Task: estimate the DFT-r2SCAN result for a manganese dopant on a tin site in IrSn2 in Fm-3m (site fraction 1/16).
Answer: a-axis lattice constant 6.342 Å, average distance from the impurity site to the 4 nearest atoms 2.751 Å and relative variation of the volume per atom -0.903 %

Task: estimate the DFT-HSE06 result for the Y2Ni2Sn(010) surface in Immm (5.6 Å slab).
Answer: calculated bandgap 0.0 eV

Task: estimate the SOGGA result for a (0001) slab of Mn2Ga2Si (film thickness ~10 Å, plane indexed on the ordered lattice, Pb replacing the outermost Ga atoms).
Answer: workfunction 3.9 eV

Q: What does vdW-DF give for a 2D sheet of Sc2Se3 in R-3m (3-layer)?
A: The VBM depth below vacuum is 6.4 eV.

Q: What does DFT-HSE06 give for the YSO(110) surface in Cmce (10.2 Å slab)?
A: The mean nearest-neighbour (NN) spacing is 2.126 Å, the geometric slab thickness excluding atomic radii is 9.812 Å and the shortest nearest-neighbor distance is 2.037 Å.

Task: estimate the DFT-PBEsol result for the (100) surface of Ca4Sb2N in I4/mmm (4.7 Å film).
Answer: calculated bandgap 0.0 eV

Q: What does DFT-HSE06 give for the Ru4FeAl5(110) surface in P4/mmm (6.3 Å slab) (remark: doubtful)?
A: The workfunction is 4.8 eV.

Q: What does DFT-HSE06 give for the Pb2SeTe(11-20) surface in R3m (6.5 Å slab)?
A: The electron affinity (EA) is 3.4 eV.

Q: What does DFT (LDA) give for SbAs5S3Se6 in Cm (remark: doubtful: it includes the strain energy of another functional's geometry)?
A: The Sb2SSe2–As2SSe2 mixing energy (R-3m endmembers as reference) is 13.06 meV atom⁻¹.

Task: estimate the DFT (LDA) result for Sr2NiH5 in I4mm (remark: doubtful: it includes the strain energy of another functional's geometry).
Answer: E_form -0.6 eV/atom

Task: estimate the WC result for Sn2Ge3SiN8 in Imm2.
Answer: calculated largest eigenvalue gap in the neighborhood of the Fermi level 0.924 eV and calculated energy separation between the highest filled and lowest empty states 0.924 eV

Q: What does DFT-PBEsol give for a neutral vacant palladium site (next to 6 Ag and 6 Pd) in Pd5Ag4 in I4/mmm (27-atom host supercell)?
A: The density of states within about 0.4 eV of the Fermi energy is 0.728 states/eV per atom.

Task: estimate the DFT-r2SCAN result for a neutral sodium-on-silicon antisite in NaLiSiH6 in P312 (72-atom host supercell).
Answer: average outward breathing displacement of the defect's nearest neighbours 0.377 Å and maximum displacement of a host atom from its unrelaxed position 0.988 Å

Task: estimate the optB88-vdW result for a tellurium dopant on a selenium site (site 3 of 4) in Mo3ReS4Se4 in P3m1 (site fraction 1/12).
Answer: density of states within about 0.4 eV of the Fermi energy 0.365 states/eV per atom

Task: estimate the DFT-PBEsol result for the Rh2O3(II)-type Fe2O3(100) surface in Pbcn (6.9 Å slab).
Answer: magnetic moment per atom 0.8 μ_B/atom

Q: What does DFT-PBEsol give for a germanium dopant on an arsenic site (5-fold site) in Sr2Pd4PAs3 in P-4m2 (site fraction 1/12)?
A: The density of states within about 0.4 eV of the Fermi energy is 0.481 states/eV per atom.